Calculations on Ca7Cu16MgS16 in P-3m1 with r2SCANh yield a mean atomic volume of 17.0 Å³ per atom.

Calculations on the (110) facet of GaBeTa in Imma, No. 74 with r2SCAN meta-GGA yield a surface energy σ of 2.46 J/m².

With r2SCAN meta-GGA, we obtain for CoBa₄O₆ in R3̄c, No. 167 a mass density of 6.35 g/cm^3 and a cohesive energy Ec of 5.07 eV per atom.

Calculations on FeNi₂O₄ in Fd3̄m, No. 227 with r2SCAN meta-GGA yield a net magnetic moment μ of 0.29 Bohr magnetons per atom.

Calculations on the (112) facet of Mg₆BaSi₂ in P4/mmm, No. 123 with r2SCAN meta-GGA yield a surface energy σ of 0.73 J/m².

With harmonic phonons (r2SCAN, with PBEsol+U's Born charges), we obtain for TaNiO₄ in I4₁md, No. 109 a lowest optical phonon frequency ω_opt(Γ) in r2SCAN (< 0 if imaginary) of 109 cm^-1, an ω_max(Γ) (r2SCAN, no LO-TO splitting) of 847 cm^-1, a lowest cell-doubling phonon frequency (r2SCAN, negative if imaginary) of 57 cm^-1, a r2SCAN imaginary soft-mode frequency (most negative value, 0 if none) of 0 cm^-1, an ω_max (r2SCAN) of 847 cm^-1 and an average phonon frequency ⟨ω⟩ calculated with r2SCAN of 374 cm^-1.

Calculations on a dilute Ge solute in Ru7B3 in P63mc with r2SCAN meta-GGA yield a dissolution energy of germanium of 0.53 eV, a dissolution energy of germanium at saturation of 1.08 eV and a Ge-induced volume change per dopant atom of 0.4 Å3.

Calculations on Zr₃ScN₄ in Pm3̄m, No. 221 with DFT (PBEsol) yield a mean atomic volume of 11.6 Å³ per atom.